Calculated properties

Compound; Case; Theory; Remark; E − [0.25 E(rutile TiO2) + 0.75 E(rutile SnO2)] [meV per formula unit]
superlattice of alternating rutile TiO2 and SnO2 layers in the (100) orientation; 1 and 3 cation planes in turn, stress-free; DFT-PBEsol; not checked against measurements; 43.1